Calculated properties

formula & case & theory & remark & ¹⁷O NMR quadrupolar coupling parameter C_Q [MHz] & EFG tensor asymmetry \\
\hline
a-InGaZnO4 (cooling rate 270 K/ps) & O atom (neighbours Ga at 1.93 Å (which has 4 O), Ga at 2.00 Å (6 O), In at 2.23 Å (5 O), In at 2.55 Å (5 O); 2.48 Å from the defect) at an O vacancy (charge 0; the missing O was bonded to 1 In, 1 Ga and 2 Zn; nearest metals Zn at 1.8 Å, Ga at 1.9 Å, In at 2.0 Å, Zn at 2.5 Å and Zn at 3.7 Å) & HSE06 on r²SCAN geometries & such values missed their lab check; a learned potential made the glass; the sign means little, as η is near 1 & 3.91 & 0.92 \\